Simulation summary

## amorphous Ga2O3 (a-Ga2O3), O atom (bonded to 3 Ga; 3.41 Å from the defect) at interstitial H (charge -1; as H on metal; nearest metals Ga at 1.6 Å, Ga at 2.2 Å, Ga at 2.5 Å, Ga at 2.6 Å and Ga at 3.2 Å)
HSE06 on r²SCAN geometries results
remark: such values missed their lab check; a learned potential made the glass; usually not the lowest form at this charge; includes a lasting rearrangement of the glass
¹⁷O C_Q: 5.84 MHz